DFT results

DFT (PBEsol) run on Sr5Cu3 (space group Fmmm), Au_Cu defect (site 3 of 3), 1 out of 12 finished: mean density of states in a window of roughly ±0.4 eV centred on E_F = 0.678 states/eV per atom
DFT (r2SCAN) run on DyNi4Cd (space group F-43m) (remark: not the ground state) finished: mean density of states in a window of roughly ±0.4 eV centred on E_F = 1.362 states/eV per atom, spin polarization around the Fermi energy = -59.52 %, maximum site-projected spin moment = 4.672 μB